DFT results

| Formula | Symmetry | System | Functional | Remark | Energy of formation [eV] |
|---|---|---|---|---|---|
| Zn6S5Se | No. 21 | neutral Se interstitial (Se_i), 24 atoms per supercell, pure elements as reference | MS-B86bl | doubtful: it includes the strain energy of another functional's geometry | 2.89 |
| TiNi3Si4 | No. 26 | neutral Si monovacancy (V_Si) (site 4 of 4), 32 atoms per supercell, pure elements as reference | PBEsol | - | 2.01 |
| In3GaAl2As6 | Cm | neutral Al vacancy (site 1 of 2), 36-atom cell, from the pure elements | PBEsol | doubtful | 3.80 |
| Mg2TiO4 | No. 55 | neutral antisite Mg on the Ti sublattice (Mg_Ti), 28 atoms per supercell, pure elements as reference | PET-OMat-S (machine-learned potential) | - | 6.25 |
| B6P3AsSb2 | Cm | neutral As interstitial, 36-atom cell, from the pure elements | LDA | doubtful: it includes the strain energy of another functional's geometry | 5.54 |
| TaRu5Al4 | P4/mmm | neutral Ru-on-Ta antisite, 40-atom cell, from the pure elements | r²SCAN | - | 2.42 |
| SrMg5 | P4/mmm | neutral Sr vacancy, 54-atom cell, Mg-rich | LDA | doubtful: it includes the strain energy of another functional's geometry | 1.40 |
| MnIn2SnO6 | R3 | neutral Mn vacancy, 40-atom cell, from the pure elements | PBEsol | - | 2.04 |
| Cd5B3O9F | No. 8 | neutral O monovacancy (V_O) (site 1 of 5), 36 atoms per supercell, pure elements as reference | MACE-MPA-0 (machine-learned potential) | - | 4.74 |
| Fe2Ni9Zn | No. 123 | neutral Ni monovacancy (V_Ni) (site 1 of 4), 48 atoms per supercell, pure elements as reference | r²SCAN | - | 1.46 |
| Bi2AsSe | R-3m | neutral Bi vacancy, 28-atom cell, from the pure elements | BLYP | doubtful: it includes the strain energy of another functional's geometry | -1.01 |
| InGa2N2As | No. 156 | neutral Ga monovacancy (V_Ga) (next to 4 N), 48 atoms per supercell, pure elements as reference | rMS-RPBEl | doubtful: it includes the strain energy of another functional's geometry | 3.05 |
| ordered Ni2Ge0.75Si0.25 | No. 44 | neutral Ni monovacancy (V_Ni) (site 2 of 5), 36 atoms per supercell, pure elements as reference | r²SCAN | - | 0.32 |
| GeSi11 | Fmm2 | neutral Si vacancy (site 7 of 8), 36-atom cell, Ge-rich | MACE-MPA-0 (machine-learned potential) | doubtful | 2.48 |
| K2H2MnOF5 | No. 11 | neutral O monovacancy (V_O), 44 atoms per supercell, pure elements as reference | r²SCAN | not the ground state | 3.36 |
| NiAg2Cu5 | Pmmm | neutral C interstitial, 32-atom cell, from the pure elements | r2SCAN+rVV10 | - | 1.22 |
| Sr2Pd4PAs3 | P-4m2 | neutral As vacancy (4-fold site), 40-atom cell, from the pure elements | r²SCAN | - | 0.72 |
| Nb14FePt | No. 123 | neutral Nb monovacancy (V_Nb) (site 2 of 5), 32 atoms per supercell, pure elements as reference | r2SCAN+rVV10 | doubtful: the cells may be in different spin or electronic states, so their differences needn't come from the stated change | 2.20 |
| Mg2Cd2Se3Te | No. 160 | neutral antisite Te on the Cd sublattice (Te_Cd) (next to 1 Se and 3 Te), 32 atoms per supercell, pure elements as reference | r2SCAN+D3(BJ)-ATM | doubtful: it includes the strain energy of another functional's geometry | 2.55 |
| Zr3GeO8 | No. 121 | neutral antisite Ge on the Zr sublattice (Ge_Zr) (4-fold site), 24 atoms per supercell, pure elements as reference | r2SCAN-L | doubtful: it includes the strain energy of another functional's geometry | 6.14 |
| Ba3Au2Zn2As4 | No. 164 | neutral Ba monovacancy (V_Ba) (next to 6 As and 6 Au), 33 atoms per supercell, pure elements as reference | r²SCAN | doubtful | 4.06 |
| Mn3Si2Te6 | No. 163 | neutral Mn monovacancy (V_Mn) (site 2 of 2), 44 atoms per supercell, pure elements as reference | PBEsol | not the ground state | -0.25 |
| InGa3Te2Se2 | No. 160 | neutral Se monovacancy (V_Se) (site 1 of 2), 32 atoms per supercell, pure elements as reference | HSE06+D3(BJ) | doubtful: it includes the strain energy of another functional's geometry | 3.01 |
| Hf2Nb2C3 | No. 2 | neutral Hf interstitial (Hf_i), 35 atoms per supercell, pure elements as reference | r2SCAN+SOC | doubtful: it includes the strain energy of another functional's geometry | 6.73 |